DFT results

monoclinic PtHgS2 (space group C2/m) was studied in r2SCAN+rVV10, where its bulk modulus B0 equals 43 GPa.
LiIr2Ga4 (space group P4/mmm) was studied in r2SCAN meta-GGA, where its bulk modulus B0 equals 147 GPa.
HgF (space group I4/mmm) was studied in r2SCAN meta-GGA, where its bulk modulus B0 equals 46 GPa.
LiCrTi2O6 (space group R3) was studied in r2SCAN meta-GGA, where its bulk modulus B0 equals 161 GPa.
Within r2SCAN meta-GGA, hexagonal Cu3Os5 (space group P-6m2) is found to have a bulk modulus B0 of 282 GPa.
Within r2SCAN+rVV10, orthorhombic HgTlBr3 (space group Pnma) is found to have a bulk modulus B0 of 18 GPa.
cubic NiMgSrH4 (space group P213) was studied in r2SCAN meta-GGA, where its bulk modulus B0 equals 52 GPa.
Within r2SCAN meta-GGA, VRh2Pd2 (space group Cmmm) is found to have a bulk modulus B0 of 224 GPa.
tetragonal UAsTe (space group I4/mmm) was studied in r2SCAN+rVV10, where its bulk modulus B0 equals 75 GPa.
Within DFT (PBE), cubic BeFe2W (space group Fm-3m) is found to have a bulk modulus B0 of 257 GPa.
Within DFT (PBE), orthorhombic LaCaB8 (space group Cmmm) is found to have a bulk modulus B0 of 157 GPa.
cubic AlBeNaF6 (space group F-43m) was studied in r2SCAN meta-GGA, where its bulk modulus B0 equals 119 GPa.